[HSE06] I₄K₂Pb (C2/m): mean bond length between the K site and its 12 nearest neighbours = 4.096 Å